potassium aluminum selenide KAlSe2 (R-3m) by PBEsol -> CBM effective mass 0.36 m_0
Ga4AlSb2As3 (R3m) by r2SCAN -> theoretical density 5.083 g/cm^3, mean NN distance 2.496 Å, a-axis lattice constant 4.150 Å, cell parameter along the c axis 50.86 Å, average Sb-site bond length (4 nearest neighbors) 2.605 Å
barium antimonide Ba3Sb2 (P-3m1) by PET-OMat-S (machine-learned potential) -> volume 45.6 A^3/atom
Na4Hg4Te3Se (Cm) by PBEsol (remark: doubtful) -> relative permittivity εr (electronic contribution, averaged over directions) 8.667, long-wavelength index of refraction (isotropic average) 2.944
Ca2SeH2 (I4/mmm) by SCAN0 -> theoretical direct band gap 4.272 eV
Ag-Cu-Al compound AgCuAl4 (P3m1) by PBEsol -> ρ(300 K) 5.3 μΩ cm
Sr2SeS2 (C2/m) by PET-MAD-S 1.6 (machine-learned potential) -> G_Hill 11.51 GPa, VRH Young's modulus 31.93 GPa, VRH Poisson's ratio 0.387, longitudinal acoustic velocity (polycrystalline average) 4.023 km/s, S-wave velocity of the polycrystalline material 1.725 km/s, Debye temperature (elastic) 192.7 K
mercury zinc sulfide Hg2Zn3S5 (R3m), uniaxially strained by +2% along [11-20] by LDA -> E(ε) − E(0) 1.730 meV/atom, axial stress under uniaxial loading (tensile positive) 1.313 GPa